Computed values

formula	method	density of states within about 0.2 eV of the Fermi level [states/eV per atom]
gamma-CuTi-type AgTi	GGA-PBE	0.485